Q: What does CCSD(T)//ωB97X-D3(BJ) give for H⁻ production by DEA to gas-phase IrHCl2 with IrCl2 as the neutral fragment (remark: not checked against measurements)?
A: The thermodynamic threshold energy at 0 K is 2.02 eV.

Task: estimate the r2SCAN-D4//ωB97X-D3(BJ) result for the gas-phase dissociative electron attachment e⁻ + SiH2Et2 → SiHEt2⁻ + H (remark: not checked against measurements).
Answer: thermodynamic threshold energy at 0 K 2.88 eV

Task: estimate the CCSD(T)//ωB97X-D3(BJ) result for the gas-phase ion-pair formation e⁻ + SbOCl3 → SbOCl2⁺ (rearranged) + Cl⁻ + e⁻ (remark: not checked against measurements).
Answer: thermodynamic threshold energy at 0 K 8.62 eV

Task: estimate the ωB97M-V//ωB97X-D3(BJ) result for the gas-phase ion-pair formation e⁻ + MoCp2Br → MoCp2⁺ + Br⁻ + e⁻ (remark: not checked against measurements).
Answer: thermodynamic threshold energy at 0 K 5.51 eV

Task: estimate the PBE0-D3(BJ)//ωB97X-D3(BJ) result for the gas-phase dissociative electron attachment e⁻ + SiH3(dmp) → SiH3 + dmp⁻ (dmp: 3-dimethylaminopropyl) (remark: not checked against measurements).
Answer: thermodynamic threshold energy at 0 K 3.63 eV

Q: What does r2SCAN-D4//ωB97X-D3(BJ) give for the gas-phase ion-pair formation e⁻ + SiCl3(dmae) → SiCl2(dmae)⁺ + Cl⁻ + e⁻ (dmae: 2-dimethylaminoethoxo) (remark: not checked against measurements)?
A: The thermodynamic threshold energy at 0 K is 5.78 eV.

Q: What does r2SCAN-D4//ωB97X-D3(BJ) give for the gas-phase ion-pair formation e⁻ + Se(iPr) → Se⁻ + iPr⁺ + e⁻ (remark: not checked against measurements)?
A: The thermodynamic threshold energy at 0 K is 7.81 eV.

Task: estimate the r2SCAN-D4//ωB97X-D3(BJ) result for the gas-phase dissociative electron attachment e⁻ + MoClBr → MoCl + Br⁻ (remark: not checked against measurements).
Answer: thermodynamic threshold energy at 0 K 0.06 eV